PbPt6Ta [#38]; BEEF-vdW (remark: doubtful: it includes the strain energy of another functional's geometry); formation energy: -0.3 eV per atom
AuCa2N [#63]; SCAN (remark: doubtful: it includes the strain energy of another functional's geometry); formation energy: -1.0 eV per atom
Al3PtRu2 [#65]; hybrid DFT (HSE06); formation energy: -1.1 eV per atom
Ag12In3Sn [P4/mmm]; r2SCAN+D3(BJ); formation energy: 0.0 eV per atom
InPb2 [I4/mmm]; hybrid DFT (HSE06); formation energy: 0.0 eV per atom
Sn4GaCa [#71]; PET-OMat-S (machine-learned potential); formation energy: -0.2 eV per atom
Ag2CaGeS4 [#121]; vdW-DF3-opt1 (remark: doubtful: it includes the strain energy of another functional's geometry); formation energy: -0.8 eV per atom
In8As7Sb [P-4m2]; DFT (r2SCAN); formation energy: -0.4 eV per atom
ordered Mo0.25W0.75S1.75Te0.25 [#156]; DFT-LDA (remark: doubtful: it includes the strain energy of another functional's geometry); formation energy: -0.9 eV per atom
AlZn2Ba4 [#166]; MACE-MPA-0 (machine-learned potential); formation energy: -0.1 eV per atom
NiAgB2F8 [P-3m1]; DFT (r2SCAN); formation energy: -2.4 eV per atom
InAl3N3Sb [Cm]; DFT (r2SCAN); formation energy: -0.7 eV per atom